DFT results

- amorphous GeS2, reaction S-S + NH3 → S-NH2 + H-S of one molecule with one S-S bond, at one 2.02 Å bond picked as typical, with the attacked S bonded to 1 S and 1 Ge, and the leaving S to 1 S and 1 Ge at an angle of 105° to the bond, with the molecule beside it, before it reacts: r²SCAN+rVV10 (remark: a learned potential made the glass) net atomic charge on the attacked S (Bader) -0.29 e, AIM charge on the departing sulfur atom -0.30 e, partial charge (Bader) on the molecule's N -1.18 e, QTAIM charge of the transferred H atom 0.40 e